Simulation summary

According to PBEsol ΔSCF on r²SCAN+rVV10 geometries, a surface Hf atom (bonded to 6 O, and to N of the adsorbate; 1.0 Å below the adsorbate-free surface's top heavy atom) beside intact adsorbed HfCp(NMe2)3 on hydroxylated monoclinic HfO2 (001) facet with 7.6 μ-OH groups per nm² (coverage 0.95 per nm²) (remark: its lab check passed, but had no case like this; partly dissociated, with a bond stretched by over 18%; at best metastable, as a reacted form is lower; less sure for a transition metal in a compound) has a binding energy offset of the hafnium 4f7/2 photoemission peak from the substrate's own peak of 0.02 eV.